First-principles data

| Compound | Space group | Functional | Result |
|---|---|---|---|
| monoclinic Rb2ScPu3O12 | C2 | r2SCAN shifted to the HSE06 gap | index of refraction at 589 nm along a principal axis tilted 27° from a 2.17; refractive index (589 nm, 59° from c) 2.31; index of refraction along b at a wavelength of 589 nm 2.65 |
| triclinic C11H9ClN2 | P-1 | r2SCAN+rVV10 shifted to the HSE06 gap | index of refraction at 589 nm along a principal axis tilted 16° from a 1.62; refractive index at 589 nm approximately along c* 1.98; n (λ = 589 nm, E at 17° to b) 2.20 |
| rhombohedral Na4FeIn3O8 | R-3m | r2SCAN+U shifted to the HSE06 gap | ordinary-ray index of refraction at a wavelength of 589 nm 1.98; refractive index along the c axis at 589 nm 1.86 |
| rhombohedral MnTiS3 | R-3 | r2SCAN shifted to the HSE06 gap | ordinary-ray index of refraction at a wavelength of 589 nm 4.59; refractive index along the c axis at 589 nm 4.37 |